Calculated properties

fluorine interstitial (F_i) in amorphous In-Zn oxide with In:Zn = 5:1 (mean over sites) was studied in HSE06 + transition-state theory with r2SCAN prefactors (remark: a learned potential made the glass; not checked against measurements; a lower hop is often missed; one hop doesn't show how mobile it is), where its log10 of the lowest-barrier hop rate per second, charge -1, F moving to another site, at 100 °C equals -0.5, its log10 of the lowest-barrier hop rate per second, charge -1, F moving to another site, at 250 °C equals 3.3 and its log10 of the lowest-barrier hop rate per second, charge -1, F moving to another site, at 400 °C equals 5.5.

Within transition-state theory with Eckart tunneling on r2SCAN-D4//ωB97X-D3(BJ), the formation of SnCl and CH3Cl from SnCl2 and CH3 via gas-phase abstraction is found to have a log10 of the bimolecular rate constant in cm³/(molecule·s) at 100 °C (high-pressure limit) of -19.8, a log10 of the bimolecular rate constant in cm³/(molecule·s) at 200 °C (high-pressure limit) of -18.2, a log10 of the bimolecular rate constant in cm³/(molecule·s) at 300 °C (high-pressure limit) of -17.2 and a log10 of the bimolecular rate constant in cm³/(molecule·s) at 400 °C (high-pressure limit) of -16.4.

One triplet O2 molecule in Al2O3 glass (at one cell's lowest site, centred 2.31 Å from the nearest atom of the undisturbed glass, closest contact O to Al 2.39 Å) was studied in rev-vdW-DF2 on r2SCAN+rVV10 geometries (remark: not checked against measurements; a learned potential made the glass; the search can miss sites where the gas takes an electron or reacts), where its dissolution energy (referenced to the free gas, negative if favorable) equals 0.60 eV.

Within PBEsol on HSE06 geometries, Hf on Ge's site next to Si on Ge's site in α-quartz GeO2 (space group P3121) (charge +1, spin 1/2, about C1 symmetry, nucleus: Hf with 4 O at 1.90 to 2.10 Å, part of the defect, 2.1 Å from the atom with the most spin) (remark: HSE06, which gave the structure, may spread the hole too far; the isotropic part lacks core polarization) is found to have a Hf-177 isotropic HFCC of -17.7 MHz and an axial part (A∥ − A_iso)/2 of the ¹⁷⁷Hf hyperfine tensor of 0.48 MHz.

Pca2₁ ZrO2:N (3.12% anion-site substitution, 1.56% of O sites vacant for charge compensation) ((111) film at -2% biaxial strain, Zr32O61N2 cell, uniform polarization reversal with the polar and spacer layers swapping roles) was studied in r2SCAN+rVV10 (remark: not checked against measurements), where its barrier height for polarization switching equals 51.7 meV per formula unit, its relative energy of the reversed state (initial state = 0, dopants not redistributed) equals 42.1 meV per formula unit, its spontaneous polarisation along c, taken as half the switched charge equals 54.1 μC cm⁻² and its P_s along the film normal equals 32.3 μC cm⁻².

Within HSE06 ΔSCF on r2SCAN+rVV10 geometries, a surface Hf atom (bonded to 5 O, and to N of the adsorbate; 0.8 Å below the adsorbate-free surface's top heavy atom) beside intact adsorbed HNMe2 on pristine monoclinic HfO2(001) (coverage 0.95 per nm²) (remark: its lab check passed, but had no case like this; the surface is metastable, as it has a lower form; less sure for a transition metal in a compound) is found to have an E_B(Hf 4f7/2) − E_B(substrate Hf 4f7/2) of 0.00 eV.

Within HSE06-D3(BJ)//r2SCAN+rVV10, the etch step (*Si)Si(OH)3 + H2O(g) + NH3(g) → *SiH + NH3(g) + Si(OH)4(g) (H2O breaking the last Si-Si back bond, with NH3 as the proton's relay; once the site has reacted with 2 H2O) on Si(110) with a monolayer of H (one on each outermost Si atom) (1.25 nm² cell) (remark: not checked against measurements; may include the relief of strain in an etched pit) is found to have a relative energy of the separated products (separated reactants = 0) of -2.23 eV, an energy of reaction from infinitely separated reactants to surface-bound products prior to desorption of -3.07 eV and a total desorption energy of the two gaseous products of 0.84 eV.

An Y-on-Zr substitution next to a Si-on-Zr substitution in baddeleyite (ZrO2) (charge -1, atom: Y with 7 O at 2.14 to 2.39 Å, part of the defect) was studied in r²SCAN, where its net Bader charge on Y in the ground state equals 2.24 e.

An F atom (bonded to Mo; one of 6 alike) of intact adsorbed MoF6 on bare GaAs (110) substrate (coverage 0.74 per nm²) was studied in PBEsol ΔSCF on r2SCAN+rVV10 geometries (remark: its lab check passed, but had no case like this; less sure, as electrons probably drifted into a level that the hole pulls down), where its F 1s core-level binding energy (CLBE, from the surface's pre-adsorption vacuum level, aligned to one measured peak) equals 689.62 eV.

Within HSE06 (relaxed in HSE06), O interstitial in amorphous In-Ga-Zn-O (In:Ga:Zn = 2:1:1) (at a site where it rests at charge 0 as a peroxide ion, with O bonded to In at 2.12 Å, In at 2.22 Å, and O bonded to Zn at 2.01 Å, In at 2.16 Å) (remark: a learned potential made the glass; not checked against measurements, and a related check on crystals missed; one site in one model) is found to have a (0/-) acceptor level below the conduction band of -0.05 eV, a (-/2-) double acceptor level below the conduction band of 0.79 eV and a (-/2-) double acceptor level above the valence band of 1.54 eV.

Within PBEsol on HSE06 geometries, a Sc-on-La substitution in hexagonal La2O3 (space group #164) (charge -1, spin 1/2, about Cs symmetry, nucleus: La with 7 O at 2.33 to 2.77 Å, 6.73 Å from the atom with the most spin, mean of 2 alike) (remark: the cell is far too small for this state) is found to have a site spin magnetisation (Voronoi-cell integration) of 0.007 electrons.

Within rev-vdW-DF2, Ni_W with adjacent adsorbed H in monolayer 2H-WS2 without substrate (remark: not checked against measurements) is found to have a complex binding energy (positive means attraction) for neutral defects of 2.22 eV.

Within PBEsol ΔSCF on r2SCAN+rVV10 geometries, a C atom (bonded to H, O and 2 C; one of 4 alike) of intact adsorbed Ti(OiPr)4 on bare (0001) face of beta-Si3N4 (coverage 0.67 per nm²) (remark: its lab check passed, but had no case like this; the surface is metastable, as it has a lower form) is found to have a C 1s core-level binding energy (CLBE, from the surface's pre-adsorption vacuum level, aligned to one measured peak) of 292.41 eV.

The band of the Si-O stretch of OH bonded to Hf and Si (mixed with the Si-O stretch of OH bonded to Ga and Si; one mode per cell) at the reacting site after the step Ga-O-H* + HfCl4 → Ga-O-HfCl3* + HCl (earlier: GaMe3 binds at O-H and loses Me as CH4, then H2O replaces the grafted group's Me with OH, releasing CH4 (twice)) on α-cristobalite SiO2(101) with 4.9 single silanols per nm² (1.6 nm² cell) was studied in r2SCAN+rVV10 (remark: such values missed their lab check in r2SCAN+rVV10; the product may have lower forms), where its harmonic wavenumber equals 840 cm⁻¹.

solid Re(C5H4NO)(CO)4 (C5H4NO has SMILES [O-]C=C1C=CC=N1) (molecular crystal, space group P21/c, 4 formula units per primitive cell) was studied in rev-vdW-DF2 (remark: this method missed its lab check on differences between like compounds; melting and decomposition are ignored; this method overstates metal-organics' vapor pressures, on average over tenfold; a free molecule wasn't fully relaxed; this functional's sublimation energies depend on the pseudopotentials), where its log10 vapour pressure (Pa) at 0 °C equals 0.1, its log10 vapour pressure (Pa) at 25 °C equals 1.5, its log10 vapour pressure (Pa) at 50 °C equals 2.6, its log10 vapour pressure (Pa) at 100 °C equals 4.4 and its sublimation temperature at 1 Torr vapor pressure equals 312 K.

Within harmonic transition-state theory on rev-vdW-DF2, the surface reaction CH3CH2I_ads → CH3CHI_ads + H_ads on Ir(111) with 2.9 × 10¹⁴ cm⁻² of preadsorbed PF3 (1.03 nm² cell) (remark: this method missed its lab check on clean surfaces' barriers; an adsorbed state may be short-lived; further bonds break past the saddle) is found to have a log10 of the backward rate constant in site⁻¹ s⁻¹ at 300 °C and unit coverages of 5.9.

Within TASK on r2SCAN+rVV10 geometries, substitutionally Br-doped HfS2 (P-3m1, 1.04% of S sites, 3.1×10²⁰ cm⁻³) (bulk layered crystal, periodic array of neutral dopants, at the undoped r2SCAN+rVV10 lattice, no spin-orbit coupling) (remark: not checked against measurements) is found to have a valence-band shift ΔE_v relative to the undoped crystal, aligned at the host cores of -0.025 eV, an unfolded spectral weight of the valence band maximum of 98 %, a Br contribution to the valence band maximum of 0.4 %, a ΔE_CBM (doped minus undoped, host cores aligned) of -0.035 eV, a spectral weight retained by the conduction band edge of 81 % and a percentage contribution of bromine to the conduction band minimum (CBM) of 0.1 %.

wurtzite AlN with Fe on 4.17% of the cation sites (stress-free, one quasi-random Al46Fe2N48 cell, uniform polarization reversal through the layered hexagonal structure) was studied in HSE06 on r2SCAN+rVV10 geometries (remark: not checked against measurements), where its barrier height for polarization switching equals 219.3 meV per formula unit.

A surface Co atom (bonded to 9 Co, and to Ti of the adsorbate; 0.2 Å below the adsorbate-free surface's top heavy atom) beside intact adsorbed TiCl4 on clean Co(0001) surface (coverage 1.19 per nm²) was studied in r2SCAN ΔSCF on r2SCAN+rVV10 geometries (remark: its lab check passed, but had no case like this; its calibration, in a metal, may not carry over; about the mean of a spin-split line), where its BE(Co 2p3/2) relative to the Fermi edge with single-line experimental calibration equals 778.59 eV.

Within rev-vdW-DF2, the band of the C-H stretch of CH bonded to two C and two Mo (the higher in wavenumber of 2 such; one mode per cell) at the reacting site after the step aniline → NHPh* + H* (aniline dissociates at a bond to H) on clean Mo(110) surface (1.1 nm² cell) (remark: the product may have lower forms) is found to have an average length of the stretching bonds of 1.096 Å.

The reaction Zn-O + HCl → Zn-Cl + H-O of one molecule with one Zn-O bond in amorphous Zn2SiO4 (at one 2.04 Å bond picked for a low transition state, with the attacked Zn bonded to 5 O, and the leaving O to 1 Si and 2 Zn at angles of 104° and 125° to the bond) was studied in PBE0-D3(BJ) on r2SCAN+rVV10 geometries (remark: a learned potential made the glass), where its calculated E_LUMO − E_HOMO at Γ for the starting cell without the molecule equals 4.85 eV.

Sb on B's site at the coherent twin boundary on (111) in BP (space group F-43m) (a rotation twin, charge 0, relative to its site in the bulk) was studied in HSE06 on r2SCAN geometries (VASP) (remark: not checked against measurements; a lower structure may be missing), where its relative energy of the site in a hexagonally stacked layer 1.0 Å from the fault centre towards the anion-terminated face equals 0.136 eV and its segregation energy in a cubic-stacked layer 1.6 Å from the fault centre towards the cation face equals -0.223 eV.

A Ni-on-Sn substitution in rutile SnO2 (space group #136) (net spin 1 μB at charge +1 and 0 μB at charge 0) was studied in HISS (remark: this method missed its lab check), where its (+/0) donor level above the valence band equals 1.04 eV and its (+/0) donor level below the conduction band equals 3.01 eV.

tetragonal (P42/nmc) Hf0.5Zr0.5O2 with Sc on 9.38% of the cation sites and P on 9.38% of the cation sites (stress-free, one quasi-random Hf13Zr13Sc3P3O64 cell) was studied in LDA (remark: not checked against measurements; the tetragonal cell is distorted, and is tetragonal only on average), where its calculated E_g (counting any defect levels) equals 4.02 eV.

H at an interstitial site next to an Y-on-Hf substitution in zircon-type HfSiO4 (charge +1, spin 1/2, about C1 symmetry, nucleus: O with 1 Si at 1.66 Å and 2 Hf at 2.20 to 2.26 Å, 2.43 Å from the atom with the most spin) was studied in r2SCAN on HSE06 geometries (remark: in a test radical the isotropic part was over 25% off the all-electron value), where its ¹⁷O A_iso equals -44.7 MHz and its ¹⁷O anisotropic hfi parameter (A∥ − a)/2 equals -42.6 MHz.

Within HSE06 (partly with r2SCAN force constants) + T-matrix, a Sb-on-In substitution in ZnInGaO4 (space group #160) (ordered model, charge +2) (remark: not checked against measurements; the defect's scattering is probably a little low; a charged defect's resonance can depend on the cell's size; the real, disordered material conducts heat much less well) is found to have a lowest resonant phonon-scattering frequency, sharp or broad, from the scattering phase shifts of 2.6 THz.

layered hexagonal (held flat) Zn0.67Mg0.33O with Na on 8.33% of the cation sites and compensating vacancies on 4.17% of the O sites (stress-free, one quasi-random Zn28Mg16Na4O46 cell) was studied in r2SCAN+rVV10 (remark: not checked against measurements), where its relative energy (wurtzite phase = 0) equals 34.0 meV per formula unit.

Within PBEsol, a self-supporting film (orientation (111), thickness 0.68 nm) of Pt (space group #225) (3 atomic layers, with 7.5 Cl atoms/nm² adsorbed in an ordered layer on the top face, 300 K, current along [10-1]) (remark: not checked against measurements; the adsorbed atoms are so close that they probably repel and overlap) is found to have a ballistic Landauer conductance per width of 12.6 G₀/nm, a conductance per unit cross-section in the ballistic limit of 1.44 ×10¹⁵ S/m², a ballistic conductance per area normalized to the bulk value of 0.674, a conductivity ratio σ/σ_bulk assuming equal, constant relaxation times of 0.545 and a ballistic conductance relative to the clean film along the same crystal direction of 0.753.

A surface O atom (bonded to 2 H and Zn; donating an H bond to O; 0.6 Å above the adsorbate-free surface's top heavy atom) beside intact adsorbed acetylacetone (enol) on hydroxylated w-ZnO(0001) with a bridging OH coverage of 5.6 nm⁻² (coverage 0.92 per nm²) was studied in r2SCAN ΔSCF on r2SCAN+rVV10 geometries (remark: the slab has an unscreened polarization field; at best metastable, as a reacted form is lower; a bond of the surface opens), where its final-state component of the O 1s CLS (referenced to the substrate line) equals 1.76 eV.

Within TASK on r2SCAN+rVV10 geometries, 2H-MoTe2 (P63/mmc) with V on 4.17% of the Mo sites (5.4×10²⁰ cm⁻³) (bulk layered crystal, periodic array of neutral dopants, at the undoped r2SCAN+rVV10 lattice, no spin-orbit coupling) (remark: the same calculation in HSE06 missed its lab check) is found to have a calculated energy gap change due to doping, between the band edges of host character of -0.038 eV.

Within DD-PBE0 on HSE06 geometries, a Pt-on-Ti substitution in rutile TiO2 (space group #136) (charge +1, spin 1/2, about C1 symmetry, nucleus: O with 1 Pt at 1.97 Å and 2 Ti at 1.97 to 1.99 Å, 3.87 Å from the atom with the most spin) is found to have a ¹⁷O A_iso of -4.56 MHz, a ¹⁷O anisotropic hfi parameter (A∥ − a)/2 of -16.5 MHz, a nuclear quadrupole coupling constant of ¹⁷O of -5.40 MHz and a site spin magnetisation (Voronoi-cell integration) of 0.093 electrons.

gaseous ZnCl2(thf) (name: dichloro(tetrahydrofuran)zinc) was studied in binary-encounter-Bethe (BEB) theory on G0W0 levels//ωB97X-D3(BJ) (remark: not checked against measurements), where its electron-impact total ionization cross section (TICS) at 100 eV equals 20.9 Å², its electron-impact total ionization cross section (TICS) at 200 eV equals 17.2 Å², its electron-impact total ionization cross section (TICS) at 500 eV equals 10.5 Å² and its electron-impact total ionization cross section (TICS) at 1000 eV equals 6.55 Å².